Calculated properties

At the r²SCAN-D4/SMD//B3LYP-D4 level, the wet-etch reaction in which liquid water breaks the Si-Si bond of silicon modeled as a Si(SiH₃)F₂-SiH₃ cluster (no additional explicit waters, 1 M etchant, direct pathway without adduct formation) (remark: this method missed its lab check) shows a reactant-complex free energy at 25 °C, referenced to the free reactants of 11.9 kJ mol⁻¹, a transition-state Gibbs energy measured from the separated reactants, for formation of the Si-O bond, breaking of the Si-Si bond and transfer of H, 25 °C of 132.1 kJ mol⁻¹ and a G(product complex) − G(separated reactants) at 25 °C of -101.0 kJ mol⁻¹. At the ωB97M-V/C-PCM//B3LYP-D4 level, the aqueous reaction SiF₂NH(SiH₂NH)₃ (ring cluster model of silicon nitride) + HF₂⁻ with Si–N cleavage at SiF₂-NH (1 M etchant, 3 more waters treated explicitly, associative channel) (remark: this method missed its lab check) shows a reactant-complex free energy at 25 °C, referenced to the free reactants of 23.3 kJ mol⁻¹, a free energy of the Si–F bond-forming transition state TS1 relative to the isolated reactants at 25 °C of 38.9 kJ mol⁻¹, a ΔG of the first intermediate (adduct) vs. separated reactants at 25 °C of 7.4 kJ mol⁻¹, a ΔG‡ of TS2 (2 H transfers) measured from the separated reactants at 25 °C of 28.3 kJ mol⁻¹, a free energy of intermediate 2 (an adduct) with respect to the isolated reactants at 25 °C of 7.8 kJ mol⁻¹ and a G(INT3, adduct) − G(separated reactants) at 25 °C of 5.7 kJ mol⁻¹. At the ωB97M-V/SMD//B3LYP-D4 level, the aqueous cleavage of the Si-Ge bond of Si(GeH3)(OH)2-GeH3 (a cluster model of SiGe) by HF (6 further explicit waters, etchant at 1 mol/L, associative path) (remark: this method missed its lab check) shows a reactant-complex free energy at 25 °C, referenced to the free reactants of 17.0 kJ mol⁻¹, a free energy of the Si–F bond-forming transition state TS1 relative to the isolated reactants at 25 °C of 54.5 kJ mol⁻¹, a ΔG of the first intermediate (adduct) vs. separated reactants at 25 °C of 40.4 kJ mol⁻¹, a G(TS2) − G(separated reactants) for the Si–Ge bond-breaking step at 25 °C of 45.7 kJ mol⁻¹, a G(INT2) − G(separated reactants) at 25 °C (bond broken, new group on the center) of 28.6 kJ mol⁻¹ and a free energy of the H-transfer transition state TS3 relative to the isolated reactants at 25 °C of 36.8 kJ mol⁻¹. At the PBE0-D3(BJ)/SMD//B3LYP-D4 level, Si-C scission of SiF₃-CH₂Cl by HF₂⁻ in water, modelling a low-k film before or after plasma exposure (1 M etchant, 3 more waters treated explicitly, associative channel) (remark: this method missed its lab check) shows a reactant-complex free energy at 25 °C, referenced to the free reactants of 29.6 kJ mol⁻¹, a ΔG of the first intermediate (adduct) vs. separated reactants at 25 °C of -10.8 kJ mol⁻¹, a ΔG(TS2, Si–F formation + H transfer) vs. separated reactants at 25 °C of 15.0 kJ mol⁻¹, a free energy of intermediate 2 (an adduct) with respect to the isolated reactants at 25 °C of 2.7 kJ mol⁻¹, a Gibbs energy of the third transition state relative to the separated reactants (Si-C breaks and 2 H transfers, 25 °C) of 81.2 kJ/mol and a G(product complex) − G(separated reactants) at 25 °C of -128.7 kJ mol⁻¹. According to r²SCAN-D4/SMD//B3LYP-D4, the aqueous oxidation of the Si-Ge bond of Si(GeH3)(OH)2-GeH3 (a cluster model of SiGe) by HO2⁻ (1 further explicit water, etchant at 1 mol/L, multistep oxidation) (remark: this method missed its lab check; with so few waters the separated reactants lie too high, so the etchant seems too reactive) has a reactant-complex free energy at 25 °C, referenced to the free reactants of -21.7 kJ mol⁻¹, a free energy of the Si–O bond-forming transition state TS1 relative to the isolated reactants at 25 °C of 9.1 kJ mol⁻¹, a ΔG(separated reactants → intermediate adduct) at 25 °C of -30.3 kJ mol⁻¹, a relative Gibbs energy of TS2 at 25 °C (forming Ge–O, breaking Si–Ge and O–O, transferring H, separated reactants = 0) of -36.5 kJ mol⁻¹ and a G(product complex) − G(separated reactants) at 25 °C of -482.3 kJ mol⁻¹. At the ωB97M-V/SMD//B3LYP-D4 level, the aqueous cleavage of the Si-O bond of Si(CH=CH2)(CH3)2-OSiH3 (a cluster model of a silylated oxide or low-k film) by HF with H3O⁺ (direct mechanism with no adduct intermediate, 3 additional explicit waters, preformed etchant complex at 1 mol/L) (remark: this method missed its lab check) shows a reactant-complex free energy at 25 °C, referenced to the free reactants of 27.1 kJ mol⁻¹, a free energy of activation for Si–F bond formation with Si–O bond cleavage and 3 hydrogen transfers at 25 °C, measured from the isolated reactants of 79.0 kJ mol⁻¹ and a G(product complex) − G(separated reactants) at 25 °C of 10.4 kJ mol⁻¹. According to r²SCAN-D4/SMD//B3LYP-D4, the aqueous OH⁻ etch step that cleaves the Si-H bond of SiH₂(NH₂)-H (a cluster representing H-rich nitride or polysilazane) (1 M etchant, 3 more waters treated explicitly, associative channel) (remark: this method missed its lab check) has a reactant-complex free energy at 25 °C, referenced to the free reactants of 27.6 kJ mol⁻¹, a free energy of the Si–O bond-forming transition state TS1 relative to the isolated reactants at 25 °C of 40.7 kJ mol⁻¹, a ΔG of the first intermediate (adduct) vs. separated reactants at 25 °C of 18.7 kJ mol⁻¹, a G_rel of the 2nd TS (H transfer, 25 °C, reference: reactants at infinite separation) of 27.1 kJ mol⁻¹, a free energy of intermediate 2 (an adduct) with respect to the isolated reactants at 25 °C of 5.1 kJ mol⁻¹ and a Gibbs free energy of TS3 (Si-O bond formation) relative to the separated reactants at 25 °C of 36.7 kJ mol⁻¹. At the ωB97M-V/C-PCM//B3LYP-D4 level, the aqueous cleavage of the Si-Si bond of Si(NH2)3-SiH3 (a cluster model of silicon-rich nitride) by HF2⁻ (3 further explicit waters, etchant at 1 mol/L, associative path) (remark: this method missed its lab check) shows a reactant-complex free energy at 25 °C, referenced to the free reactants of 40.3 kJ mol⁻¹, a free energy of the Si–F bond-forming transition state TS1 relative to the isolated reactants at 25 °C of 49.6 kJ mol⁻¹, a ΔG of the first intermediate (adduct) vs. separated reactants at 25 °C of -9.8 kJ mol⁻¹, a ΔG‡(TS2) with respect to the separated reactants for Si–F bond formation at 25 °C of 54.2 kJ mol⁻¹, a free energy of intermediate 2 (an adduct) with respect to the isolated reactants at 25 °C of 16.6 kJ mol⁻¹ and a Gibbs energy of the third transition state relative to the separated reactants, Si-Si breaks, 25 °C of 33.9 kJ mol⁻¹. At the ωB97M-V/C-PCM//B3LYP-D4 level, rupture of the B-O bond in the BSG cluster model BF₂-OSi(OH)₃ by HF with H₃PO₄ (aq) (3 extra explicit H2O, [preassociated etchant] = 1 M, associative mechanism) (remark: this method missed its lab check) shows a reactant-complex free energy at 25 °C, referenced to the free reactants of 27.7 kJ mol⁻¹, a ΔG of the first intermediate (adduct) vs. separated reactants at 25 °C of -35.1 kJ mol⁻¹, a free energy of intermediate 2 (an adduct) with respect to the isolated reactants at 25 °C of -14.4 kJ mol⁻¹ and a G(product complex) − G(separated reactants) at 25 °C of -26.3 kJ mol⁻¹. At the PBE0-D3(BJ)/SMD//B3LYP-D4 level, the aqueous cleavage of the Si-O bond of SiF3-OAl(OH)2(H2O) (a cluster model of a silicate of Al) by HF with H3O⁺ (3 further explicit waters, etchant at 1 mol/L, its parts already together, associative path) (remark: this method missed its lab check; includes the metal's uptake of water; the metal may hold too few waters; forms with a further bridge, which can be much lower, were left out) shows a reactant-complex free energy at 25 °C, referenced to the free reactants of -56.8 kJ mol⁻¹, a free energy of the Si–F bond-forming transition state TS1 relative to the isolated reactants at 25 °C of -31.7 kJ mol⁻¹, a ΔG of the first intermediate (adduct) vs. separated reactants at 25 °C of -52.2 kJ mol⁻¹, a ΔG‡ of TS2 (2 H transfers) measured from the separated reactants at 25 °C of -20.5 kJ mol⁻¹, a free energy of intermediate 2 (an adduct) with respect to the isolated reactants at 25 °C of -30.9 kJ mol⁻¹ and a Gibbs free energy of TS3 (Si-O bond formation) relative to the separated reactants at 25 °C of -16.6 kJ mol⁻¹. At the r²SCAN-D4/SMD//B3LYP-D4 level, the Ge-H bond of GeH₃-H broken by aqueous HF₂⁻ in the presence of NH₄⁺ (direct mechanism with no adduct intermediate, 3 additional explicit waters, preformed etchant complex at 1 mol/L) (remark: this method missed its lab check) shows a reactant-complex free energy at 25 °C, referenced to the free reactants of 29.2 kJ mol⁻¹, a Gibbs free energy of activation for Ge–F bond formation, Ge–H bond cleavage and H transfer at 25 °C relative to the separated reactants of 114.8 kJ mol⁻¹ and a G(product complex) − G(separated reactants) at 25 °C of 15.5 kJ mol⁻¹. At the LC-ωPBE-D3(BJ)/SMD//B3LYP-D4 level, the breaking of the Si–N bond by aqueous H₃PO₄ plus H₃O⁺ in a Si(OSiH₃)₂(NH₂)-NHSiH₃ cluster representing silicon oxynitride (3 extra explicit H2O, [preassociated etchant] = 1 M, associative mechanism) (remark: this method missed its lab check) shows a reactant-complex free energy at 25 °C, referenced to the free reactants of -18.1 kJ mol⁻¹, a free energy of the Si–O bond-forming transition state TS1 relative to the isolated reactants at 25 °C of -6.4 kJ mol⁻¹, a ΔG of the first intermediate (adduct) vs. separated reactants at 25 °C of -26.7 kJ mol⁻¹, a G_rel of the 2nd TS (H transfer, 25 °C, reference: reactants at infinite separation) of -23.7 kJ mol⁻¹, a free energy of intermediate 2 (an adduct) with respect to the isolated reactants at 25 °C of -49.0 kJ mol⁻¹ and a Gibbs free energy of TS3 (Si-N bond cleavage) relative to the separated reactants at 25 °C of -25.3 kJ mol⁻¹. According to ωB97M-V/C-PCM//B3LYP-D4, the aqueous cleavage of the Sn-O bond of Sn(OH)2F-OSn(OH)3 (a cluster model of SnO2) by HF with H3O⁺ (3 further explicit waters, etchant at 1 mol/L, its parts already together, a path on which the metal first binds the new group) (remark: this method missed its lab check; includes the metal's uptake of water; the metal may hold too few waters; forms with a further bridge, which can be much lower, were left out) has a reactant-complex free energy at 25 °C, referenced to the free reactants of -138.6 kJ mol⁻¹. At the r²SCAN-D4/SMD//B3LYP-D4 level, the wet chemical oxidation of the Si-Si bond of Si(SiH₃)₃-SiH₃ (Si cluster model) with aqueous H₂SO₅ (3 more explicit waters, c(etchant) = 1 mol/L, etchant preassembled, oxidation in one step) (remark: this method missed its lab check) shows a reactant-complex free energy at 25 °C, referenced to the free reactants of 36.7 kJ mol⁻¹, a Gibbs energy of the transition state relative to the separated reactants (2 Si-O bonds form, Si-Si breaks, O-O breaks and 2 H transfers, 25 °C) of 92.7 kJ mol⁻¹ and a G(product complex) − G(separated reactants) at 25 °C of -427.6 kJ mol⁻¹. At the LC-ωPBE-D3(BJ)/SMD//B3LYP-D4 level, the aqueous cleavage of the Si-O bond of Si(C(CH₃)₃)(OH)₂-OSiH₃ (a cluster model of a low-k film or a silane's monolayer) by HF₂⁻ (1 M etchant, 3 more waters treated explicitly, associative channel) (remark: this method missed its lab check) shows a reactant-complex free energy at 25 °C, referenced to the free reactants of 18.3 kJ mol⁻¹, a free energy of the Si–F bond-forming transition state TS1 relative to the isolated reactants at 25 °C of 80.2 kJ mol⁻¹, a ΔG(separated reactants → intermediate adduct) at 25 °C of 66.8 kJ mol⁻¹, a ΔG(TS2, Si–O cleavage + H transfer) vs. separated reactants at 25 °C of 66.4 kJ mol⁻¹ and a G(product complex) − G(separated reactants) at 25 °C of 12.9 kJ mol⁻¹. At the ωB97M-V/SMD//B3LYP-D4 level, the aqueous cleavage of the Si-As bond of SiF3-AsH2 (a cluster model of arsenic-doped silicon) by HF (1 M etchant, 3 more waters treated explicitly, associative channel) (remark: this method missed its lab check) shows a reactant-complex free energy at 25 °C, referenced to the free reactants of 36.3 kJ mol⁻¹, a ΔG of the first intermediate (adduct) vs. separated reactants at 25 °C of 10.4 kJ mol⁻¹, a ΔG‡(TS2) with respect to the separated reactants for Si–O bond formation at 25 °C of 44.0 kJ mol⁻¹, a free energy of intermediate 2 (an adduct) with respect to the isolated reactants at 25 °C of 39.9 kJ mol⁻¹ and a TS3 free energy vs. free reactants (H transfer with Si-As bond rupture, 25 °C) of 43.5 kJ mol⁻¹. At the ωB97M-V/SMD//B3LYP-D4 level, H₂O₂-induced W–N bond breaking without O–O dissociation at an oxidized tungsten nitride surface in water (cluster model: WO₂(OH)-NHWO₂OH) (3 additional explicit water molecules, 1 M etchant, pathway in which the metal first binds the incoming group) (remark: this method missed its lab check; includes the metal's uptake of water; the metal may hold too few waters; forms with a further bridge, which can be much lower, were left out) shows a reactant-complex free energy at 25 °C, referenced to the free reactants of -35.6 kJ mol⁻¹, a free energy of the W–O bond-forming transition state TS1 relative to the isolated reactants at 25 °C of -34.1 kJ mol⁻¹, a free energy at 25 °C of the intermediate with the bond unbroken and a new non-aqua ligand on the metal centre, relative to the isolated reactants of -42.5 kJ mol⁻¹, a G(TS2) − G(separated reactants) for the W–N bond-breaking step at 25 °C of -15.3 kJ mol⁻¹ and a G(product complex) − G(separated reactants) at 25 °C of -118.9 kJ mol⁻¹. According to ωB97M-V/C-PCM//B3LYP-D4, B-N bond hydrolysis of B(NH₂)(OH)-NHB(NH₂)₂ (BN cluster model) in water with H₃PO₄ assistance (1 M etchant, 3 more waters treated explicitly, associative channel) (remark: this method missed its lab check) has a reactant-complex free energy at 25 °C, referenced to the free reactants of 18.2 kJ mol⁻¹, a ΔG of the first intermediate (adduct) vs. separated reactants at 25 °C of 20.1 kJ mol⁻¹, a free energy of intermediate 2 (an adduct) with respect to the isolated reactants at 25 °C of -6.3 kJ mol⁻¹, a free energy of the H-transfer transition state TS3 relative to the isolated reactants at 25 °C of 22.5 kJ mol⁻¹, a G(INT3, adduct) − G(separated reactants) at 25 °C of -19.7 kJ mol⁻¹ and a ΔG‡ of TS4 (B–N bond scission) measured from the separated reactants at 25 °C of 12.0 kJ mol⁻¹. According to PBE0-D3(BJ)/SMD//B3LYP-D4, Si–Si bond cleavage in the silicon cluster model SiH₃-SiH₃ by HF₂⁻ in aqueous solution (1 M etchant, 4 more waters treated explicitly, associative channel) (remark: this method missed its lab check) has a reactant-complex free energy at 25 °C, referenced to the free reactants of 27.7 kJ mol⁻¹, a free energy of the Si–F bond-forming transition state TS1 relative to the isolated reactants at 25 °C of 71.6 kJ mol⁻¹, a ΔG of the first intermediate (adduct) vs. separated reactants at 25 °C of 57.4 kJ mol⁻¹, a G(INT2) − G(separated reactants) at 25 °C (bond broken, new group on the center) of 90.6 kJ mol⁻¹, a ΔG(TS3, 2 H transfers) vs. separated reactants at 25 °C of 97.9 kJ mol⁻¹ and a G(product complex) − G(separated reactants) at 25 °C of -50.4 kJ mol⁻¹. According to LC-ωPBE-D3(BJ)/SMD//B3LYP-D4, the aqueous cleavage of the Si-N bond of Si(NH2)(OH)2-N(SiH3)2 (a cluster model of silicon nitride) by HF with HCl (3 further explicit waters, etchant at 1 mol/L, its parts already together, associative path) (remark: this method missed its lab check) has a reactant-complex free energy at 25 °C, referenced to the free reactants of -26.1 kJ mol⁻¹, a free energy of the Si–F bond-forming transition state TS1 relative to the isolated reactants at 25 °C of -6.7 kJ mol⁻¹, a ΔG of the first intermediate (adduct) vs. separated reactants at 25 °C of -38.9 kJ mol⁻¹, a G_rel of the 2nd TS (H transfer, 25 °C, reference: reactants at infinite separation) of -18.4 kJ mol⁻¹, a free energy of intermediate 2 (an adduct) with respect to the isolated reactants at 25 °C of -50.2 kJ mol⁻¹ and a Gibbs free energy of TS3 (Si-N bond cleavage) relative to the separated reactants at 25 °C of -35.5 kJ mol⁻¹. At the DLPNO-CCSD(T)/CBS//B3LYP-D4 plus ωB97M-V/SMD solvation level, Ge–Si bond cleavage in GeH₂(SiH₃)-SiH₃ (a cluster model of SiGe) by HF in aqueous solution (+1 explicit H2O, [etchant] = 1 M, direct attack, no adduct formed) (remark: this method missed its lab check) shows a reactant-complex free energy at 25 °C, referenced to the free reactants of 30.1 kJ mol⁻¹, a relative Gibbs energy ΔG of the intermediate (bond cleaved, incoming group bound to the central atom, 25 °C, separated reactants as zero) of 247.9 kJ mol⁻¹, a G_rel of the 2nd TS (H transfer, 25 °C, reference: reactants at infinite separation) of 253.4 kJ mol⁻¹ and a G(product complex) − G(separated reactants) at 25 °C of 26.6 kJ mol⁻¹. According to ωB97M-V/C-PCM//B3LYP-D4, the aqueous cleavage of the Si-H bond of SiF3-H by F⁻ with NH4⁺ (3 further explicit waters, etchant at 1 mol/L, its parts already together, associative path) (remark: this method missed its lab check) has a reactant-complex free energy at 25 °C, referenced to the free reactants of 36.5 kJ mol⁻¹, a ΔG of the first intermediate (adduct) vs. separated reactants at 25 °C of -28.7 kJ mol⁻¹, a ΔG‡(TS2) with respect to the separated reactants for Si–O bond formation at 25 °C of -13.6 kJ mol⁻¹, a free energy of intermediate 2 (an adduct) with respect to the isolated reactants at 25 °C of -16.5 kJ mol⁻¹, a Gibbs energy of the third transition state relative to the separated reactants (Si-H breaks and 3 H transfers, 25 °C) of 40.3 kJ/mol and a G(product complex) − G(separated reactants) at 25 °C of -123.0 kJ mol⁻¹. According to LC-ωPBE-D3(BJ)/SMD//B3LYP-D4, the aqueous Si(OH)₃-OSi(OSiH₃)₃ + HF₂⁻ reaction (Si–O cleavage, SiO₂ cluster model) (1 M etchant, 3 more waters treated explicitly, associative channel) (remark: this method missed its lab check) has a reactant-complex free energy at 25 °C, referenced to the free reactants of 12.3 kJ mol⁻¹, a relative Gibbs energy of TS1 (Si-F bond forming and H transfer, 25 °C, separated reactants taken as zero) of 59.3 kJ mol⁻¹, a ΔG of the first intermediate (adduct) vs. separated reactants at 25 °C of 30.8 kJ mol⁻¹, a free energy of intermediate 2 (an adduct) with respect to the isolated reactants at 25 °C of 37.5 kJ mol⁻¹, a Gibbs free energy of TS3 (Si-O bond cleavage) relative to the separated reactants at 25 °C of 44.7 kJ mol⁻¹ and a G(product complex) − G(separated reactants) at 25 °C of 13.3 kJ mol⁻¹. According to DLPNO-CCSD(T)/CBS//B3LYP-D4 plus ωB97M-V/SMD solvation, Si-H oxidation in Si(SiH₃)F₂-H by H₂O₂ with F⁻ in water (Si cluster model) (stepwise oxidation mechanism, with 3 additional explicit waters, etchant as a preformed complex at 1 M) (remark: this method missed its lab check) has a reactant-complex free energy at 25 °C, referenced to the free reactants of 22.7 kJ mol⁻¹, a relative Gibbs energy of TS1 (Si-O bond forming and H transfer, 25 °C, separated reactants taken as zero) of 29.7 kJ mol⁻¹, a ΔG(separated reactants → intermediate adduct) at 25 °C of 10.2 kJ mol⁻¹, a Gibbs energy of the second transition state relative to the separated reactants (Si-F forms, H-O forms, Si-H breaks, O-O breaks and H transfer, 25 °C) of 55.3 kJ/mol and a G(product complex) − G(separated reactants) at 25 °C of -481.8 kJ mol⁻¹. According to ωB97M-V/SMD//B3LYP-D4, Ge–Se bond cleavage in GeH₂(OH)-SeGeH₃ (a cluster model of GeSe) by HF in aqueous solution (1 M etchant, 3 more waters treated explicitly, associative channel) (remark: this method missed its lab check) has a reactant-complex free energy at 25 °C, referenced to the free reactants of 20.4 kJ mol⁻¹, a G_rel of the 1st TS (Ge–F formation with 2-fold H transfer, 25 °C, separated reactants as reference) of 58.2 kJ mol⁻¹, a ΔG(separated reactants → intermediate adduct) at 25 °C of 54.3 kJ mol⁻¹, a G(TS2) − G(separated reactants) for the Ge–Se bond-breaking step at 25 °C of 65.4 kJ mol⁻¹ and a G(product complex) − G(separated reactants) at 25 °C of 36.9 kJ mol⁻¹. According to ωB97M-V/C-PCM//B3LYP-D4, the Si–O bond-breaking reaction of SiF₃-OZr(OH)₃ (a molecular model of zirconium silicate) with HF and H₃O⁺ acting together in water (3 extra explicit H2O, [preassociated etchant] = 1 M, associative mechanism) (remark: this method missed its lab check; includes the metal's uptake of water; the metal may hold too few waters; forms with a further bridge, which can be much lower, were left out) has a reactant-complex free energy at 25 °C, referenced to the free reactants of -82.7 kJ mol⁻¹, a relative Gibbs energy of TS1 (Si-F bond forming and H transfer, 25 °C, separated reactants taken as zero) of -67.3 kJ mol⁻¹, a ΔG of the first intermediate (adduct) vs. separated reactants at 25 °C of -93.6 kJ mol⁻¹, a G_rel of the 2nd TS (H transfer, 25 °C, reference: reactants at infinite separation) of -60.1 kJ mol⁻¹, a free energy of intermediate 2 (an adduct) with respect to the isolated reactants at 25 °C of -72.5 kJ mol⁻¹ and a Gibbs free energy of TS3 (Si-O bond formation) relative to the separated reactants at 25 °C of -70.9 kJ mol⁻¹. According to LC-ωPBE-D3(BJ)/SMD//B3LYP-D4, the aqueous oxidation of the Si-Si bond of SiF3-SiH2CH3 (a cluster model of carbon-doped silicon) by peracetic acid (stepwise oxidative pathway, 1 M etchant, 3 added explicit waters) (remark: this method missed its lab check) has a reactant-complex free energy at 25 °C, referenced to the free reactants of 28.3 kJ mol⁻¹, a relative Gibbs energy of TS1 (Si-O bond forming and H transfer, 25 °C, separated reactants taken as zero) of 38.4 kJ mol⁻¹, a ΔG(separated reactants → intermediate adduct) at 25 °C of 35.5 kJ mol⁻¹, a relative Gibbs energy of TS2 at 25 °C (forming Si-O, breaking Si-Si and O-O, transferring H, separated reactants = 0) of 74.7 kJ mol⁻¹ and a G(product complex) − G(separated reactants) at 25 °C of -523.8 kJ mol⁻¹. According to ωB97M-V/SMD//B3LYP-D4, Ge–Ge bond scission by OH⁻ in water for the germanium model cluster Ge(GeH₃)₂F–GeH₃ (1 M etchant, 3 more waters treated explicitly, associative channel) (remark: this method missed its lab check) has a reactant-complex free energy at 25 °C, referenced to the free reactants of 23.6 kJ mol⁻¹, a ΔG of the first intermediate (adduct) vs. separated reactants at 25 °C of -10.1 kJ mol⁻¹, a G(INT2) − G(separated reactants) at 25 °C (bond broken, new group on the center) of 56.5 kJ mol⁻¹, a free energy of the H-transfer transition state TS3 relative to the isolated reactants at 25 °C of 83.7 kJ mol⁻¹ and a G(product complex) − G(separated reactants) at 25 °C of 8.8 kJ mol⁻¹. At the ωB97M-V/C-PCM//B3LYP-D4 level, the aqueous cleavage of the Si-C bond of Si(OH)2F-CH2SiH3 (a cluster model of SiC or SiCO) by water (helped by NH3) (1 M etchant, 3 more waters treated explicitly, associative channel) (remark: this method missed its lab check) shows a reactant-complex free energy at 25 °C, referenced to the free reactants of 20.1 kJ mol⁻¹, a relative Gibbs energy of TS1 (Si-O bond forming and H transfer, 25 °C, separated reactants taken as zero) of 55.4 kJ mol⁻¹, a ΔG(separated reactants → intermediate adduct) at 25 °C of 34.5 kJ mol⁻¹, a Gibbs free energy of TS2 (Si–C bond cleavage with H transfer) relative to the separated reactants at 25 °C of 130.1 kJ mol⁻¹ and a G(product complex) − G(separated reactants) at 25 °C of -62.1 kJ mol⁻¹. According to ωB97M-V/SMD//B3LYP-D4, the aqueous cleavage of the Si-C bond of Si(OH)-CH2 at a corner of the cage Si4(CH2)6, whose other corners bear H (a cluster model of SiC) by acid hydrolysis with H3O⁺ (3 further explicit waters, etchant at 1 mol/L, dissociative path) (remark: this method missed its lab check; probably too high, as the hydronium must stay beside the bond) has a reactant-complex free energy at 25 °C, referenced to the free reactants of 29.3 kJ mol⁻¹, a Gibbs energy of the first transition state relative to the separated reactants (Si-C breaks and 3 H transfers, 25 °C) of 157.9 kJ/mol, a G_rel of the intermediate (bond cleaved without replacement, T = 25 °C, isolated reactants as zero) of 71.6 kJ mol⁻¹ and a G(product complex) − G(separated reactants) at 25 °C of -37.8 kJ mol⁻¹. At the PBE0-D3(BJ)/SMD//B3LYP-D4 level, Ge–Ge bond scission by OH⁻ in water for the germanium model cluster Ge(GeH₃)(OH)₂–GeH₃ (1 M etchant, 6 more waters treated explicitly, associative channel) (remark: this method missed its lab check) shows a reactant-complex free energy at 25 °C, referenced to the free reactants of -2.9 kJ mol⁻¹, a relative Gibbs energy of TS1 (Ge-O bond forming and H transfer, 25 °C, separated reactants taken as zero) of 32.3 kJ mol⁻¹, a ΔG of the first intermediate (adduct) vs. separated reactants at 25 °C of 19.7 kJ mol⁻¹, a ΔG(separated reactants → TS2) for Ge–Ge bond cleavage at 25 °C of 57.2 kJ mol⁻¹, a G(INT2) − G(separated reactants) at 25 °C (bond broken, new group on the center) of 48.0 kJ mol⁻¹ and a free energy of the H-transfer transition state TS3 relative to the isolated reactants at 25 °C of 62.7 kJ mol⁻¹. According to ωB97M-V/C-PCM//B3LYP-D4, H₃O⁺-mediated Si–O bond hydrolysis in Si(OH)F₂–OSiH₃ (SiO₂ cluster model) in aqueous solution (1 M etchant, 4 more waters treated explicitly, associative channel) (remark: this method missed its lab check; probably too high, as the hydronium must stay beside the bond) has a reactant-complex free energy at 25 °C, referenced to the free reactants of 26.7 kJ mol⁻¹, a free energy of the Si–O bond-forming transition state TS1 relative to the isolated reactants at 25 °C of 58.6 kJ mol⁻¹, a ΔG of the first intermediate (adduct) vs. separated reactants at 25 °C of 47.2 kJ mol⁻¹, a free energy of intermediate 2 (an adduct) with respect to the isolated reactants at 25 °C of 67.7 kJ mol⁻¹, a G(INT3, adduct) − G(separated reactants) at 25 °C of 62.5 kJ mol⁻¹ and a ΔG‡ of TS4 (Si–O bond scission) measured from the separated reactants at 25 °C of 69.1 kJ mol⁻¹.